Calculated properties

Compound; Space group; System; Functional; Remark; Specific surface energy [J/m^2]
PdNi2Ge2; Pm; (010) slab, t_film = 5.5 Å; r²SCAN; -; 1.47
MoRh3Zn2; P4/mmm; (110) surface, 8.0 Å film; GGA-PBEsol; -; 2.33
ordered Cd0.4Hg0.6Te; Imm2; (100) slab, t_film = 4.6 Å; MACE-MPA-0 (machine-learned potential); -; 0.10
NaYTl2Cl6; R-3; (11-20) slab, t_film = 11.3 Å; r²SCAN; -; 0.29
Ba2YO3F; P4/nmm; (100) slab, t_film = 4.3 Å; TM; doubtful: it includes the strain energy of another functional's geometry; 0.70
NbMo3; Fm-3m; (110) slab, t_film = 4.5 Å; SevenNet-0 (machine-learned potential); -; 2.29
Cd2HgTe3; Imm2; (010) surface, 6.9 Å film; DFT-LDA; doubtful: it includes the strain energy of another functional's geometry; 0.35
TiPd2Zn3; P4mm; (110) slab, t_film = 9.0 Å; DFT-LDA; doubtful: it includes the strain energy of another functional's geometry; 1.78
Ti2Ta4Nb; P-1; (010) slab, t_film = 6.1 Å; HSE; doubtful: it includes the strain energy of another functional's geometry; 2.58
MgMnPd6; I4mm; (100) slab, t_film = 5.8 Å; PET-OMat-S (machine-learned potential); -; 1.46
In3AsSb2; C2/m; (100) slab, t_film = 9.1 Å; HSE; doubtful: it includes the strain energy of another functional's geometry; 0.29
Nb2TiMoC4; I-4m2; (100) slab, t_film = 8.8 Å; HSE; doubtful: it includes the strain energy of another functional's geometry; 1.50